DFT results

At the PBEsol+DMFT level, WFe5Al4 (space group P4/mmm) shows a largest long-lived d-shell local moment in the paramagnetic state of 0.720 Bohr magnetons, a largest instantaneous d-shell magnetic moment of 1.781 Bohr magnetons and a mass enhancement factor of 1.645.
According to r2SCAN, Pt2Ge (space group I4/mmm) has an electronic DOS in a window of about ±0.4 eV centered on the Fermi energy of 0.270 states/eV per atom.
At the rev-vdW-DF2 level, Bi3SbS8 (space group Cm) shows a mean atomic volume of 23.8 Å³ per atom.
At the PBEsol level, a Sb-on-Se substitution (Sb<sub>Se</sub>) (next to 3 Cu and 1 Si) in Cu<sub>2</sub>SiSe<sub>3</sub> (space group Imm2) (1/15 substitution) shows a substitution energy of 1.57 eV.
According to r2SCAN, Al<sub>3</sub>B<sub>4</sub>N<sub>6</sub>As (space group R3m) has an a-axis length of 2.927 Å and a unit-cell edge length c of 50.73 Å.
At the SevenNet-l3i5 (machine-learned potential) level, Sc<sub>3</sub>RhAl<sub>3</sub>Si<sub>2</sub> (space group P-62m) shows an isotropic shear modulus μ (Hill approximation) of 43.67 GPa, an E<sub>Hill</sub> of 115.8 GPa, an elastic stiffness constant C<sub>11</sub> of 161.4 GPa, an elastic stiffness constant C<sub>12</sub> of 85.05 GPa, an elastic stiffness constant C<sub>13</sub> of 87.67 GPa and an elastic stiffness constant C<sub>33</sub> of 155.2 GPa.
At the PBEsol level, a (001) film of Fe3Co4 (about 10 Å thick ({100} on the underlying cubic axes), with Pd for the outermost Co) shows a net magnetic moment μ of 1.79 Bohr magnetons per atom.
According to r2SCAN, AlInO<sub>3</sub> (space group C2/m) has a mass density of 5.335 g/cm³, an avg. NN distance r<sub>NN</sub> of 1.837 Å, an a-axis length of 12.85 Å, a b-axis lattice constant of 3.165 Å, a unit-cell edge length c of 5.924 Å and a conventional unit cell angle β of 101.2 °.
At the r²SCAN+SOC level, an Y-on-Hf substitution (Y<sub>Hf</sub>) in Hf<sub>2</sub>V<sub>2</sub>C<sub>3</sub> (space group C2/m) (1/10 substitution) shows an electronic DOS in a window of about ±0.4 eV centered on the Fermi energy of 0.380 states/eV per atom.
According to r²SCAN+SOC, BaAgPdZn<sub>2</sub> (space group F222) (remark: doubtful: it includes the strain energy of another functional's geometry) has a mixing energy relative to BaAg<sub>2</sub>Zn<sub>2</sub> and BaPd<sub>2</sub>Zn<sub>2</sub> in the I4/mmm structure of 16.55 meV/atom.
According to r2SCAN, the (100) facet of Nb<sub>3</sub>V<sub>5</sub> (space group Cmmm) (7.8 Å thick) has an avg. NN distance r<sub>NN</sub> of 2.469 Å, a slab thickness d between the centres of the outermost atoms of 6.254 Å and a minimum nearest-neighbour distance of 2.262 Å.
According to HSE06, IrPt<sub>3</sub> (space group P4/nmm) (remark: doubtful: it includes the strain energy of another functional's geometry) has an E<sub>f</sub> of 0.01 eV per atom.